Computed values

Task: estimate the DFT-r2SCAN result for an O atom (bonded to 1 In, 2 Ga and 1 Zn; 3.92 Å from the defect) at an O vacancy holding one H (charge +1; as H on metal; the missing O was bonded to 2 In and 1 Zn; nearest metals In at 2.1 Å, In at 2.1 Å, Zn at 2.7 Å, Zn at 3.6 Å and Zn at 3.6 Å) in low-density amorphous InGaZnO4 (5.53 g/cm³) (remark: not checked against measurements; a learned potential made the glass; without the cell's charged background, about 0.2 eV higher per unit of positive charge; with the core hole its sign may differ).
Answer: initial-state oxygen 1s core-electron binding energy minus its mean value in the film without defects 0.12 eV and initial-state chemical shift of the O 1s XPS binding energy from the same atom's defect-free value 0.18 eV